Within r²SCAN+D3(BJ), Sn5ZnO6 (P4mm) is found to have a mean electron effective mass of 0.38 electron masses.
Ga₆PAs₅ (P3m1) was studied in revPBE+D3, where its mean electron effective mass equals 0.05 electron masses.
AuCu2I3 (P3m1) (-1.2% uniaxial strain along [11-20]) was studied in PBE+D3(BJ) (remark: doubtful: the differences between the cells may be largely numerical noise or rounding), where its mean electron effective mass equals 0.11 electron masses.
Tl3Cu5O4 (Cm) was studied in PBE+D3(BJ) (remark: doubtful), where its mean electron effective mass equals 0.36 electron masses.
8H-ZnS ((0001) in-plane biaxial strain of -2%) was studied in PBE, where its mean electron effective mass equals 0.18 electron masses. As measured, unstrained ZnS (phase not stated) has an electron mass of 0.27 m_e.
Within PBEsol, the strontium zirconium titanium oxide Sr₂ZrTiO₆ (I4/m) (remark: doubtful) is found to have a mean electron effective mass of 0.75 electron masses.
the gallium aluminum antimonide Ga₂Al₃Sb₅ (Imm2) was studied in r2SCAN, where its mean electron effective mass equals 0.17 electron masses.
Li₂TaSbO₆ (R3) was studied in PW91, where its mean electron effective mass equals 0.68 electron masses.
the lead titanium tin oxide Pb₂TiSnO₆ (Pmm2) (keeping the Pb₂ZrSnO₆ lattice) was studied in PBEsol, where its mean electron effective mass equals 0.46 electron masses.
Within LDA, NaSbTe₂ (R3̄m) is found to have a mean electron effective mass of 0.13 electron masses.
InGa₃TeSe₃ (P3m1) was studied in r²SCAN+D3(BJ)-ATM, where its mean electron effective mass equals 0.14 electron masses.
the indium gallium aluminum oxide In₂GaAlO₆ (R3) was studied in PBE, where its mean electron effective mass equals 0.23 electron masses.